hybrid DFT (HSE06) gives a Bi_Ti center in ilmenite nickel(II) titanate (1 in 8) (remark: not the ground state) a calculated widest gap in the density of states around E_F of 1.615 eV, a calculated occupied-unoccupied gap of 1.170 eV, a net spin magnetic moment per cell of 15 μ_B and a largest on-site spin moment of 1.711 μ_B. DFT (r2SCAN) gives the Pd4Ag3(001) surface in I4/mmm (14.0 Å film) a surface energy of 1.0 J/m^2. WC predicts that LiAlS2 (lithium aluminum disulfide) in I-42d has an atomic volume of 20 A^3/atom. HSE12s predicts that a N_O center (site 2 of 2) in NaBaTa2O6 in C2/m (1 in 18) has a density of states within about 0.4 eV of the Fermi energy of 0.137 states/eV per atom. hybrid DFT (HSE06) gives a sheet of MoVPt2Se8 in P2 (1 layer) (remark: doubtful) a net spin moment of 0.1 μB/atom. DFT-PBEsol predicts that Te substituting for Si in beta-MoSi2 in P6222 (1 in 18) has a substitutional energy of 4.2 eV. hybrid DFT (HSE06) gives Ir4Al2InSn3 in Pm a ΔE_f of -0.5 eV per atom. DFT (r2SCAN) predicts that ordered Ca3Sn0.5Si0.25Ge0.25O in Pmm2 has an atomic volume of 22 A^3/atom. TM gives a Ca_Ag center (site 2 of 2) in 4H hexagonal silver (1 in 36) (remark: doubtful: it includes the strain energy of another functional's geometry) a substitutional energy of -0.4 eV. DFT (r2SCAN) gives Pb substituting for Al (13-fold site) in Mn2FeAl3 in P4/mmm (1 in 12) a unit-cell parameter a of 2.877 Å, a c-axis lattice parameter of 9.820 Å, an average bond length at the dopant site (13 nearest neighbors) of 2.756 Å and a change in average atomic volume of 4.319 %. DFT (r2SCAN) predicts that Zr2Ta3Si4 in P21/c has a density of states within about 0.4 eV of the Fermi energy of 0.326 states/eV per atom. SCAN+rVV10 predicts that the beta-CsBiS2(001) surface (3.6 Å film) (remark: doubtful: it includes the strain energy of another functional's geometry) has a surface energy of 0.3 J/m^2.